Simulation summary

| compound | symmetry | system | theory | remark | result |
|---|---|---|---|---|---|
| interstitial H in amorphous In-Ga-Zn oxide (In:Ga:Zn = 1:3:2) | - | Fermi level at the conduction band minimum, against ½H2 | DFT-r2SCAN | a learned potential made the glass; not checked against measurements; some of its traps are shallow in r2SCAN, and may ionise in a larger cell | standard deviation over sites of the formation energy (charge -1) 0.27 eV |
| monoclinic ZnGaInO4 | P2/m | hafnium-magnesium pair (Hf_{In}–Mg_{Zn}), row-ordered Ga/Zn, charge state +1, at the In site coordinated by 6 O (2.17–2.23 Å) | DFT-r2SCAN | - | Bader charge of O (one atom 1.2 Å from the defect's centre) -1.36 e; Bader charge of O (one atom 1.4 Å from the defect's centre) -1.38 e; Bader charge of O (mean over 2 atoms 2.7 Å from the defect's centre) -1.31 e; Bader charge of Zn (one atom 2.9 Å from the defect's centre) 1.34 e; Bader charge of Ga (one atom 2.9 Å from the defect's centre) 1.93 e; Bader charge of O (mean over 2 atoms 3.0 Å from the defect's centre, the lower in value of 2 sorts there) -1.37 e |